| Crystal | Symmetry | Case | Method | Remark | Result | experiment |
|---|---|---|---|---|---|---|
| tetragonal CaLa₃Si₈ | #115 | - | r2SCAN+rVV10 | - | formation enthalpy -0.65 eV/atom | - |
| Sc4Zr4Pt7Cu | P4/mmm | wavelength: 633, thickness: 10 | DFT-PBEsol | - | lowest of the three principal plasma energies 3.33 eV; ωp,mid/ωp,max (principal values) 1; optical reflectance for 633 nm light 62 %; localized surface plasmon resonance quality factor −ε1/ε2 at 633 nm 0.75; lightness in CIE L*a*b* colour space 77; a* (CIE 1976 L*a*b*) 0.00 | - |
| rhombohedral Bi₂GeTe₄ | #166 | - | hybrid DFT (HSE06) | - | computed min. direct gap 1.03 eV | band gap 0.23 eV |
| tetragonal SrAu₄Cd₂ | #139 | - | DFT-PBEsol | - | twice the first moment of the Eliashberg function α²F(ω) 30 meV²; logarithmic average phonon frequency ω_log 8.2 meV | - |
| TiSi2-type RuAl₂ | - | - | DFT (r2SCAN) | - | crystal density 6.24 g/cm3; decomposition energy ΔEd (compound minus competing phases) -82 meV/atom; cohesive energy Ec 5.26 eV/atom | density 6.206 g/cm³ (X-ray) |
| LiYH2O | P4/mbm | - | hybrid DFT (HSE06) | - | computed bandgap 2.12 eV | - |
| Hf5H3 | R-3m | - | DFT (r2SCAN) | - | total magnetic moment per atom 0.00 Bohr magnetons per atom | - |
| CaMn2As2 | P-3m1 | double counting: following, kelvin: 600 | PBEsol+DMFT at 600 K | - | percentage of magnetic-ion-derived states at the poorer edge of the DMFT gap Eg, reported as 0 if Eg is zero or set by a wide band 34 % | - |
| tetragonal ScPt₅Al₂ | #139 | - | DFT-PBEsol | - | maximum-to-minimum directional resistivity ratio 1.42; phonon-limited electrical resistivity at 300 K in the lowest-resistivity direction 9.60 μΩ-cm; 300 K nanowire resistivity for a square cross section 8 nm on a side 29.0 μΩ-cm; Drude transport lifetime τtr at T = 300 K 24.6 fs; PBEsol plasma energy 4.08 eV; ρph(77 K) from Ziman's resistivity formula 2.26 μΩ-cm | - |
| cubic K₂ZnOsO₆ | #225 | - | DFT (r2SCAN) | - | static dielectric constant κ 24.2 | - |
| orthorhombic Ba₂Bi₂Sb | #44 | - | r2SCAN+rVV10 | - | V/N 37.5 Å3/atom | - |
| orthorhombic potassium trichloride (KCl₃) | #58 | - | r2SCAN+rVV10 | - | formation enthalpy -1.26 eV/atom | - |
| orthorhombic calcium scandate (CaSc₂O₄) | #62 | - | DD-r2SCANH | - | energy by which the lowest direct gap exceeds the band gap with the DD-r2SCANH functional 0.00 eV | - |
| orthorhombic CsBaBi | #62 | - | hybrid DFT (HSE06) | - | computed bandgap 1.26 eV | - |
| rhombohedral ThGe₂O₆ | #155 | - | DFT-PBEsol | - | optical permittivity ε_opt 5.03; minimum optical phonon frequency at q = 0 -18 cm^-1; wavenumber of the highest vibrational mode at the Brillouin zone center with TO–LO splitting 804 cm^-1 | - |
| Ba2CuSi2P | P3m1 | - | r2SCAN+rVV10 | - | formation enthalpy -0.68 eV/atom | - |
| Na3PaTe4 | Cmmm | - | r2SCAN+rVV10 | without LO-TO splitting | top zone-centre optical mode 186 cm^-1 | - |
| rhombohedral K₂Mg(TeO₃)₂ | #166 | - | DFT (r2SCAN) | - | V/N 16.7 Å3/atom | - |
| Cs3Sb2I9 | R3m | - | DFT (r2SCAN) | - | optical permittivity ε_opt 4.66 | - |
| cubic CsLiPdBr₆ | #216 | - | r2SCAN+rVV10 | - | total magnetic moment per atom 0.00 Bohr magnetons per atom | - |
| orthorhombic SiTeSe | #24 | - | r2SCAN+rVV10 | - | computed bandgap 1.52 eV | - |
| hexagonal CaBeGe | #187 | - | r2SCAN+rVV10 | - | computed bandgap 0.00 eV | - |
| orthorhombic sodium disulfide (NaS) | #59 | temperature: 300 | Boltzmann equation in PET-MAD (on a structure that the potential relaxed and DFT didn't) | - | Λ at κ_cum/κL = 0.5 (MLP-based phonon BTE, 300 K) 8.6 nm | - |
| orthorhombic CaInBr₃ | #63 | - | hybrid DFT (HSE06) | - | computed bandgap 3.75 eV | - |